DFT results

Within DFT-PBEsol, the band of the symmetric Ru-C stretch of CH2 bonded to C and two Ru (one mode per cell) at the reacting site after the step Et* → CH2=CH2* + H* (earlier: Et is adsorbed alone) on adsorbate-free Ru(0001) (lateral cell size 1.0 nm²) (remark: not checked against measurements; the product may have lower forms) is found to have an infrared intensity per cell for polarization perpendicular to the surface of 0.2 km/mol.
Within DFT-HSE06, an O vacancy in amorphous In-Sn oxide (In:Sn = 9:1) (mean over 6 sites with 4 In around the O site) (remark: a learned potential made the glass; not checked against measurements; the RPA puts such levels lower in energy; some of its traps are shallow in r2SCAN, and may ionise in a larger cell; leaves out sites that trap nothing; at some sites another trap is over 1 eV lower) is found to have a charge-state transition level (+2/0) under the CBM of -0.82 eV, a thermodynamic transition level ε(+2/0) measured downwards from the CBM, after any downhill hop in each charge state of -1.00 eV and a +2/0 transition level below the conduction band, with both charges kept at one site of -0.50 eV.
Within rev-vdW-DF2, Zn_S defect in a free-standing 2H-WS2 monolayer is found to have a lowest-energy charge state for a mid-gap Fermi level of 0.00 e.
Ag diffusion via vacancies in niobium mononitride in #187 (N-site species + V_N pair, chemical-potential range cut off by elemental precipitation or spontaneous vacancies, stability against other compounds not imposed) was studied in PBEsol on r²SCAN geometries (remark: the same calculation in r2SCAN missed its lab check; an upper bound; diffusion in real samples may be far faster), where its diffusion activation energy at the equilibrium vacancy concentration under Nb-rich conditions equals 3.99 eV and its diffusion activation energy at the equilibrium vacancy concentration under N-rich conditions equals 6.65 eV.
Al diffusion via vacancies in rhodium silicide in #62 (Si-substitutional, in a pair with V_Si, axes chosen so that c > a > b) was studied in DFT-r2SCAN, where its Bader charge on Al at the saddle point equals 2.06 e, its magnetic moment of Al at the transition state equals 0 μB, its defect relaxation volume in the saddle-point configuration equals 0.0 Å^3, its shortest Al-Rh interatomic distance at the saddle point equals 2.40 angstrom and its shortest Al-Si interatomic distance at the saddle point equals 2.40 angstrom.
A surface O atom (bonded to 2 Ta, and to Zr of the adsorbate; 2.6 Å below the adsorbate-free surface's top heavy atom) beside the adsorbed product of the step O-Zr(NMe2)3* + H2O → O-Zr(NMe2)2(OH)* + HNMe2 (earlier: Zr(NMe2)4 binds at O-H and loses NMe2 as HNMe2) on amorphous Ta2O5 with 4.7 OH per nm² (coverage 0.79 per nm²) was studied in r²SCAN+rVV10 (remark: one small patch, and a learned potential made the glass; the surface is metastable, as it has a lower form; one NMe2 had taken a further hydrogen beforehand, which the equation doesn't show; the product may have lower forms), where its d_min(O–Ta) equals 1.83 angstrom, its longest O–Ta bond length equals 2.24 angstrom and its substrate–adsorbate bond distance d(O–Zr) equals 2.36 angstrom.
An O atom (bonded to 3 Ga; 2.79 Å from the defect) at interstitial H (charge -1; as H on metal; nearest metals Ga at 1.5 Å, Zn at 2.2 Å, Ga at 2.7 Å, Ga at 3.2 Å and Zn at 3.7 Å) in non-crystalline Ga-Zn oxide of metal composition Ga:Zn = 2:1 was studied in HSE06 on r²SCAN geometries (remark: such values missed their lab check; a learned potential made the glass; usually not the lowest form at this charge), where its oxygen-17 quadrupolar coupling C_Q equals 5.67 MHz.
The 10 O atoms (those within 4 Å of the defect) at an O vacancy (charge 0; the missing O was bonded to 2 Ga and 1 Zn; nearest metals Ga at 1.4 Å, Ga at 1.6 Å, Zn at 2.3 Å, Ga at 2.8 Å and Ga at 3.2 Å) in non-crystalline Ga-Zn oxide of metal composition Ga:Zn = 5:1 was studied in DFT-r2SCAN (remark: not checked against measurements; a learned potential made the glass), where its mean initial-state O 1s core-level shift (CLS) in binding energy vs. the same atoms without the defect equals 0.04 eV.